Computed values

Task: estimate the r²SCAN result for LaCu2O4(001) (I41/a) (terminated by half a plane of Cu, with 2 O beneath, from the bulk band edges).
Answer: electron affinity 4.0 eV

Task: estimate the HSE06 result for BaSn3O4(11-20) (P-62c) (terminated by half a plane of Sn, with Sn, half a plane of O, O, half a plane of Sn and BaO beneath, from the bulk band edges).
Answer: electron affinity 2.9 eV